orthorhombic palladium telluride Pd5Te (100) (Cmmm, No. 65) (thickness t = 8.1 Å) was studied in r²SCAN, where its WF equals 4.80 eV.
Within PBEsol, the (110) face of tetragonal Pt2NiAg intermetallic (P4/mmm, No. 123) (thickness t = 7.7 Å) is found to have a WF of 5.19 eV.